Computed values

We ran HSE06 hybrid DFT on Ca$_2$SbF (Cmce) and found that its theoretical bandgap is 1.61 eV.